Simulation summary

Compound, Space group, Theory, Result
Na2(HF2)F2, P2/m, DFT-HSE06, max. abs. magnetic moment per F atom (within atomic spheres) 0.48 μ_B
Sr2InSi2, Cmmm, DFT-r2SCAN, average Bader charge of Sr 1.32 e; average Bader charge of In -0.80 e; average Bader charge of Si -0.92 e